Simulation summary

SevenNet-l3i5 (machine-learned potential) gives the (11-20) face of YLi2O6I in R-3, No. 148 (t_film = 5.1 Å) a surface energy of 1.06 J/m2. r²SCAN+D3(BJ) predicts that Sc3ZnGa3Ge2 in P-62m has a volume of 17.2 Å³/atom. r2SCAN predicts that a neutral Ge-on-C antisite in Lu5Ge3C in P63/mcm (36-atom cell, from the pure elements) has a defect formation energy of 0.35 eV. optPBE-vdW predicts that SnTiZr2S2Se6 in P1, No. 1 (remark: doubtful: it includes the strain energy of another functional's geometry) has an energy of mixing from ZrSnSSe3 and ZrTiSSe3 in the Cm structure of 5.176 meV/atom. MS0 predicts that the neutral point defect v_S (site 2 of 2) in Y8CSe3S4 in R-3m, No. 166 (32-atom supercell, elemental reference states) (remark: doubtful: it includes the strain energy of another functional's geometry) has a defect formation energy of 4.44 eV. r²SCAN+D3(BJ) gives the point defect Li_Mg in ZnMgSr2 in Fm-3m, No. 225 (sublattice concentration 1/8) a density of states within about 0.4 eV of the Fermi level of 0.775 states/eV per atom. PBEsol gives the (11-20) face of CrTiC in R3m, No. 160 (t_film = 8.9 Å) a surface energy of 3.12 J/m2. HSE12s predicts that the (110) face of FeCrSb4 in P2/m, No. 10 (t_film = 11.1 Å) has a work function of 4.59 eV. OFR2 gives the neutral point defect Sr_Sn (site 3 of 3) in Sn6Nb6Sr in P6/mmm, No. 191 (26-atom supercell) a density of states within about 0.4 eV of the Fermi level of 0.568 states/eV per atom. PBEsol predicts that the neutral point defect Ni_Ag in Sn2NiCu3Ag2 in Pmm2, No. 25 (32-atom supercell) has a density of states within about 0.4 eV of the Fermi level of 0.394 states/eV per atom. LDA predicts that the (100) face of SiS2 in Pna21, No. 33 (t_film = 11.7 Å) (remark: doubtful: it includes the strain energy of another functional's geometry) has a surface energy of 0.67 J/m2. r2SCAN predicts that MnHfF6 in R-3 has an energy of formation of -3.64 eV/atom. r2SCAN gives the point defect Se_S (site 2 of 6) in HgCd2S3 in Cm, No. 8 (sublattice concentration 1/18) a substitution energy of 0.12 eV. HSE06 predicts that the point defect Si_Sn in SnAg2 in C2/m, No. 12 (sublattice concentration 1/12) (remark: doubtful: it includes the strain energy of another functional's geometry) has a substitution energy of 0.94 eV. PET-OMAD-S (machine-learned potential) gives Al2GaIn3As6 in Cm, No. 8 an energy of formation of -0.28 eV/atom. WC gives the point defect Al_Si in TiSiO4 in F-43m, No. 216 (sublattice concentration 1/4) (remark: doubtful) a net spin moment of the cell of 0.001 μB and a largest spin moment on one atom of 0.000 μB. r²SCAN+SOC gives the point defect Li_Pd in PdPtCa2 in Fm-3m, No. 225 (sublattice concentration 1/8) a density of states within about 0.4 eV of the Fermi level of 0.277 states/eV per atom. r2SCAN gives Ga4Y in Imma, No. 74 a volume of 18.7 Å³/atom. LDA predicts that the (100) face of Ag2MgSiS4 in I-42m, No. 121 (t_film = 8.2 Å) has an ionization energy of 5.66 eV. r²SCAN+rVV10 gives the (100) face of Au2CoLa5 in Pbam, No. 55 (t_film = 9.0 Å) a calculated band gap of 0.00 eV. r2SCAN gives the (100) face of RuCs2O2Cl4 in I4/mmm, No. 139 (t_film = 14.5 Å) an electron affinity of 5.19 eV. PBEsol gives the (100) surface of Ba3Sr in C2/m (9.2 Å film) a calculated band gap of 0.00 eV. PET-OMat-S (machine-learned potential) predicts that the neutral point defect v_In (site 3 of 4) in AlGa3In4As8 in Pm, No. 6 (32-atom supercell, elemental reference states) has a defect formation energy of 3.05 eV. TM gives the (010) surface of K2HOCl in P21/m (8.3 Å film) (remark: doubtful: it includes the strain energy of another functional's geometry) a surface energy of 0.33 J/m2.